formula, space group, system, functional, remark, substitutional energy [eV]
BiSb3Se4Te2, Cm, "N substituting for Se (site 2 of 4), 1 in 12", rVV10, -, 2.58
AuSnSbTe3, P21/m, "Bi substituting for Te (next to 3 Au, 1 Sb and 2 Sn), 1 in 12", MACE-MPA-0 (machine-learned potential), -, 0.27
Ag3Cu, "P-6m2, No. 187", "zinc-on-copper substitution, 1 of 9 replaced", DFT (r2SCAN), -, -0.45
Ag2InY5, "I4/mcm, No. 140", "mercury-on-indium substitution, 1 of 4 replaced", r²SCAN+SOC, -, 0.14
IrScTi, "P31m, No. 157", "manganese-on-titanium substitution, 1 of 9 replaced", DFT (PBEsol), -, 0.71
Al3CuPt2, "P-4m2, No. 115", "germanium-on-aluminum substitution (next to 4 Pt), 1 of 12 replaced", DFT (PBEsol), -, 0.65
CaIrFeGe2, I-4m2, "Sc substituting for Ca, 1 in 5", r²SCAN+rVV10, doubtful: it includes the strain energy of another functional's geometry, 0.25
Cr2N5TiW2, "P3m1, No. 156", "boron-on-nitrogen substitution (site 1 of 5), 1 of 20 replaced", DFT (PBEsol), doubtful, 0.00
Pb2ZrTiO6 (PZT 50/50), "R3m, No. 160", "gallium-on-titanium substitution, 1 of 4 replaced", rev-vdW-DF2, doubtful: it includes the strain energy of another functional's geometry, 5.88
AuCa4Mg, "F-43m, No. 216", "indium-on-magnesium substitution, 1 of 4 replaced", hybrid DFT (HSE06), -, -0.90
AlPSi, "P3m1, No. 156", "gallium-on-aluminum substitution (next to 3 P and 1 Si), 1 of 18 replaced", DFT (r2SCAN), -, 0.29
Mg2TiPd9, P4/mmm, "W substituting for Ti, 1 in 4", r²SCAN+SOC, doubtful: it includes the strain energy of another functional's geometry, 2.12
AgInS2 (silver indium sulfide), "Pmn21, No. 31", "tellurium-on-sulfur substitution (next to 1 Ag and 3 In), 1 of 16 replaced", optPBE-vdW, doubtful: it includes the strain energy of another functional's geometry, 0.61
FeMn2O9Sr3, "P3m1, No. 156", "scandium-on-strontium substitution (site 2 of 3), 1 of 9 replaced", r²SCAN-L, doubtful: it includes the strain energy of another functional's geometry, -0.94
CCo3Zn, "R-3m, No. 166", "magnesium-on-zinc substitution, 1 of 7 replaced", BEEF-vdW, doubtful: it includes the strain energy of another functional's geometry, -0.21
orthorhombic lanthanum tantalate, -, "scandium-on-tantalum substitution, 1 of 4 replaced", hybrid DFT (HSE06), -, 4.22
AgAlO2, Pna21, "Ta substituting for Ag, 1 in 8", PET-OMAD-S (machine-learned potential), -, 0.00
rutile-type silica, -, "arsenic-on-silicon substitution, 1 of 8 replaced", PBEsol+D3, doubtful: it includes the strain energy of another functional's geometry, 7.32
CdHg3STe3, "Amm2, No. 38", "antimony-on-sulfur substitution, 1 of 4 replaced", DFT (r2SCAN), -, 1.11
Zr2Ti2VN5, R-3m, "Na substituting for Zr, 1 in 8", hybrid DFT (HSE06), "doubtful: the cells may differ in a second way, such as a distortion that only some of them made, so their differences needn't come from the stated change", 1.75
Ba2BiNbO6, "C2/m, No. 12", "tin-on-bismuth substitution, 1 of 4 replaced", r²SCAN+SOC, -, -0.50
Mo3RbS3, "P63/m, No. 176", "potassium-on-rubidium substitution, 1 of 4 replaced", WC, doubtful: it includes the strain energy of another functional's geometry, 0.14
2H beta-gallium selenide, -, "boron-on-selenium substitution, 1 of 16 replaced", vdW-DF, doubtful: it includes the strain energy of another functional's geometry, 3.76
Au4Cu4Ge, "I4/mmm, No. 139", "cadmium-on-gold substitution, 1 of 12 replaced", DFT (r2SCAN), -, -0.05
Ag3Cu2La2, "C2/m, No. 12", "gold-on-silver substitution (11-fold site), 1 of 12 replaced", DFT (PBEsol), -, -0.76
HfPtSe8Zr2, "P2/m, No. 10", "tellurium-on-selenium substitution (next to 2 Pt and 1 Zr), 1 of 16 replaced", HSE06+D3(BJ), doubtful: it includes the strain energy of another functional's geometry, 0.41
Ac2ClNO, "P3m1, No. 156", "bromine-on-chlorine substitution, 1 of 9 replaced", hybrid DFT (HSE06), -, 0.44
SnTaTi2, "P42/mmc, No. 131", "zirconium-on-titanium substitution, 1 of 16 replaced", r²SCAN+rVV10, doubtful: it includes the strain energy of another functional's geometry, 0.05
CoIrMn6, "P-6m2, No. 187", "palladium-on-cobalt substitution, 1 of 6 replaced", DFT (PBEsol), -, 0.14
Ti2Si3, P63/mmc, "W substituting for Ti, 1 in 16", vdW-DF-C09, doubtful: it includes the strain energy of another functional's geometry, 1.26
Al7As4GaSb4, "R3m, No. 160", "tin-on-antimony substitution (site 2 of 4), 1 of 12 replaced", r²SCAN+SOC, doubtful: it includes the strain energy of another functional's geometry, 0.92
MoRuTaTi, "F-43m, No. 216", "scandium-on-tantalum substitution, 1 of 8 replaced", PET-OMat-S (machine-learned potential), -, 0.92